Computed values

Formula  System  Functional  Remark  Result
tetragonal (P42/nmc) Hf0.5Zr0.5O2 with Bi on 12.5% of the cation sites and compensating vacancies on 3.12% of the O sites  stress-free, one quasi-random Hf14Zr14Bi4O62 cell  LDA  not checked against measurements; the tetragonal cell is distorted, and is tetragonal only on average  one third of the trace of the optical dielectric tensor 5.62
wurtzite-structure AlN with 8.33% of its cation sites occupied by Sc  (0001) film at -2% biaxial strain, one quasi-random Al44Sc4N48 cell, uniform polarization reversal through the layered hexagonal structure  r²SCAN  -  Psp (half the switching charge along c) 139.3 μC cm⁻²